[r2SCAN+rVV10] Sc2N (space group I41/amd) (remark: doubtful: it includes the strain energy of another functional's geometry): ΔE relative to P63mc = 9.88 meV atom⁻¹
[TPSS] CdZnS2 (space group P3m1) (remark: doubtful: it includes the strain energy of another functional's geometry): ΔE relative to P63mc = -0.32 meV atom⁻¹